Simulation summary

compound & symmetry & theory & result \\
\hline
Cs2KCmF6 & P-1, No. 2 & r²SCAN & magnitude of the Cm spin magnetic moment with spin-orbit coupling 6.18 μ_B; total ms (with SOC) 6.83 μB per formula unit \\
Sr2CuO2ICl & I4mm, No. 107 & r²SCAN+rVV10 & magnitude of the spin contribution to the copper magnetic moment in the presence of SOC 0.50 μ_B \\
Na2TlTiCl6 & P1 & r²SCAN+U+rVV10 & magnitude of the spin contribution to the titanium magnetic moment in the presence of SOC 0.84 μ_B; total ms (with SOC) 1.00 μB per formula unit \\
Cs2FeI4 & P21/m, No. 11 & r²SCAN+U+rVV10 & magnitude of the spin contribution to the iron magnetic moment in the presence of SOC 3.57 μ_B \\
Cs3RbPu2Br9 & C2/m & r²SCAN+U & magnitude of the spin contribution to the plutonium magnetic moment in the presence of SOC 5.00 μ_B; total ms (with SOC) 10.73 μB per formula unit \\
GdOs2Si2 & I4/mmm, No. 139 & r²SCAN & magnitude of the spin contribution to the gadolinium magnetic moment in the presence of SOC 7.07 μ_B; total ms (with SOC) 7.19 μB per formula unit \\
TlSrMnBr5 & C2/c, No. 15 & r²SCAN+U+rVV10 & magnitude of the spin contribution to the manganese magnetic moment in the presence of SOC 4.43 μ_B \\
Fe6Co5Ir & Immm, No. 71 & r²SCAN & magnitude of the spin contribution to the iron magnetic moment in the presence of SOC 3.13 μ_B; magnitude of the spin contribution to the cobalt magnetic moment in the presence of SOC 1.98 μ_B; magnitude of the spin contribution to the iridium magnetic moment in the presence of SOC 0.84 μ_B; total ms (with SOC) 28.31 μB per formula unit \\